Compound	Space group	Theory	Result
Ga3AlB3N7	R3m	PET-OMAD-S (machine-learned potential)	formation energy -0.7 eV per atom
K2PdS2	Cmc21	r2SCAN meta-GGA	mass density 3.317 g/cc; average distance from each atom to its closest neighbor 2.700 Å; unit cell dimension a 3.625 Å; length of lattice vector b 11.57 Å; c-axis lattice parameter 11.88 Å; average distance from Pd to its 4 nearest neighbors 2.383 Å
HgZnS2	I-42d	DFT (PBEsol)	bulk modulus B<sub>0</sub> 69 GPa
InSiCN	P3m1	SCAN	average electron effective mass 0.23 m_e